Simulation summary

non-crystalline In–Ga–Zn oxide with [In]:[Ga]:[Zn] = 2:1:1, In atom (neighbours O at 2.06, 2.15, 2.20 and 2.25 Å; H at 1.77 Å; nearest metal Zn at 3.03 Å; 1.77 Å from the defect) at an O vacancy with one H 2.6 Å away (charge -1; as H on metal; the missing O was bonded to 2 In and 2 Zn; the metals nearest to the vacant site are Zn at 1.6 Å, In at 1.9 Å, In at 2.1 Å, Zn at 2.5 Å and Zn at 3.5 Å) by HSE06 on r2SCAN geometries (remark: such values missed their lab check, which had only other elements; a learned potential made the glass; metals trap two of the electrons, and in HSE06 such forms are almost never as stable as charge +1) → ¹¹⁵In C_Q 258 MHz, EFG tensor asymmetry 0.70
monoclinic HfO2 (P21/c), Nb on Hf's site next to Sr on Hf's site, charge -2, spin 1/2, about C1 symmetry, nucleus: O with 1 Hf at 1.98 Å, 1 Nb at 1.99 Å and 1 Sr at 2.43 Å, 1.99 Å from the atom with the most spin by PBEsol on HSE06 geometries → ¹⁷O hyperfine coupling (A_xx + A_yy + A_zz)/3 4.97 MHz, electron–nuclear dipolar coupling constant T for ¹⁷O (A∥ = A_iso + 2T) -4.65 MHz, integrated spin magnetization in the atom's Voronoi volume 0.046 electrons
H/Ge(100)-(2×1) (1 ML, one H per dimer atom), Cl atom (in ClFH; bonded to H and F) of reacted ClF3 (split into ClF (on H) and 2 × F (on Ge)), coverage 0.78 per nm² by r2SCAN+rVV10 (remark: other products may be lower) → r(Cl-H) 1.62 angstrom, r(Cl-F) 1.79 angstrom, vertical distance above the highest heavy atom of the adsorbate-free surface 2.5 angstrom
Hf(OH)3-NH2 + H2O reaction (aq, Hf–N cleavage, cluster model of oxidized Hf nitride surface), 3 further explicit waters, in pure water, hydrolysis by B3LYP-D4/C-PCM (remark: this method missed its lab check; the metal has fewer neighbors than in many solids, so may react far more easily than its film; the metal may hold too few waters; ωB97M-V's barriers on metals are below measured ones) → Gibbs free energy increase at 25 °C between the two points that define the ωB97M-V barrier 60.0 kJ mol⁻¹
a free-standing (001) film of 6 cation layers cut from polar orthorhombic (Pca21) Hf0.5Zr0.5O2, polar axis c, Hf and Zr in alternate planes, at +1.5% biaxial strain, with 1 × (OH⁻ added on the positive face and H⁺ added on the negative face) per 27 Å² cell by HSE06 on r2SCAN+rVV10 geometries (remark: not checked against measurements; rough, as the bare film leaves this phase) → ΔE per surface charge pair added by H2O uptake, vs. the bare slab (negative if favorable) -0.541 eV
reaction Ni(CH2CHCH2)Cp(g) + 2 SiH3Cl(g) → NiSi(s) + CpH(g) + CH3CHCH2(g) + SiCl2(g) + 2 H2(g) by rev-vdW-DF2 (remark: this method missed its lab check, putting depositions too far uphill) → electronic energy change of the reaction, ΔE -0.87 eV, ΔG at 200 °C with each gas at 1 bar -2.13 eV, ΔG at 300 °C with each gas at 1 bar -2.39 eV, ΔG at 400 °C with each gas at 1 bar -2.65 eV
a-GaZnO (Ga:Zn = 1:5), H atom (of a hydroxyl; nearest O at 0.983 and 1.89 Å; its O has Zn at 1.95 Å (which has 4 O), Zn at 2.00 Å (4 O)) at interstitial H (charge +1; as a hydroxyl; nearest metals Zn at 2.4 Å, Zn at 2.6 Å, Zn at 3.1 Å, Ga at 3.1 Å and Zn at 3.1 Å) by HSE06 on r2SCAN geometries (remark: such values missed their lab check, which had only other elements; a learned potential made the glass) → ²H QCC (C_Q) 0.241 MHz, EFG tensor asymmetry 0.09
clean (110) surface of tungsten, Nb atom (in Cl2Nb; bonded to 2 Cl, and to 4 W of the surface) of reacted NbCl5 (split into Cl2Nb (on W) and 3 × Cl (on W)), coverage 0.88 per nm² by RPBE ΔSCF on r2SCAN+rVV10 geometries (remark: not checked against measurements; other products may be lower; less sure for a transition metal in a compound) → work-function-corrected Nb 3d5/2 binding energy shift vs. Nb with 5 bonded Cl neighbours in NbCl5 vapour (Φ of the adsorbate-free surface added) -6.25 eV
Al2O3 (amorphous, surface OH: 7.2 nm⁻²), band of the symmetric Al-O stretch of OH bonded to two Al (one mode per cell), 1.1 nm² cell by DFT (PBEsol) (remark: not checked against measurements; one small patch, and a learned potential made the glass; less sure, as it couples to atoms that were held; rough, from few k-points) → total in-plane IR intensity per cell (both components added) 39 km/mol
pristine Cu2O (111) facet, surface O atom (bonded to Cu, and to C and Zn of the adsorbate; 1.1 Å above the adsorbate-free surface's top heavy atom) beside reacted ZnEt2 (split into C2H5Zn (on Cu and O) and C2H5O (with O from the slab, with no bond to the surface)), coverage 0.81 per nm² by r2SCAN+rVV10 (remark: another termination may be more stable; the surface is metastable, as it has a lower form; includes a rearrangement of the slab; other products may be lower) → r(O-Cu) 1.85 angstrom, interatomic distance of the O-C bond (substrate to adsorbate) 1.44 angstrom, interatomic distance of the O-Zn bond (substrate to adsorbate) 1.92 angstrom
ZB gallium arsenide, chromium incorporated on the gallium sublattice (Cr(Ga)), in its lowest form at each charge by DFT (r2SCAN) → lowest eigenvalue of the elastic dipole tensor in charge state -1, with the Fermi level at the VBM (positive for lattice expansion) -2.1 eV, median eigenvalue of P_ij for q = -1 and E_F = E_v (positive = lattice expansion) 2.9 eV, maximum principal elastic dipole, charge -1, E_F − E_VBM = 0 (positive for expansion) 2.9 eV
C (Fd-3m), Pt on C's site, net spin 1 μB at charge +1 and 0 μB at charge 0 by hybrid DFT (HSE06) (remark: the spin is unsure; such energies were too low in their lab check) → E_em for electron capture at q = +1 (vertical, if radiative) 2.54 eV, vertical photoionisation energy for electron release from charge state 0 3.21 eV, photon energy of vertical emission on hole capture at charge 0, if radiative 2.09 eV, vertical optical ionization energy, hole to the valence band, initial charge state +1 2.75 eV